## Zn2Sn2Sb3As (space group C2, #5)
DFT-r2SCAN results
E_f: -0.14 eV per atom